hydroxylated α-Al2O3(0001) with a bridging OH density of 15.3 nm⁻², band of the O-H stretch of hydrogen-bonded OH bonded to two Al (one mode per cell) at the reacting site before the step O-H* + O-SiMe2(NMe2)* → (O)2SiMe2* + HNMe2 (earlier: SiMe2(NMe2)2 binds at O-H and loses NMe2 as HNMe2), cell covering 1.4 square nanometres
functional: PBEsol
remark: such values missed their lab check in r2SCAN+rVV10
harmonic frequency: 2925 1/cm

α-cristobalite SiO2(101) with 4.9 single silanols per nm², band of the O-H stretch of weakly hydrogen-bonded OH bonded to Si (one mode per cell) at the reacting site after the step O-H* + Hf(MeCp)2Me(OMe) → O-Hf(MeCp)2Me* + MeOH, 1.6 nm² cell
functional: rev-vdW-DF2
remark: the product may have lower forms
mean length of the bonds involved in the stretch: 0.977 Å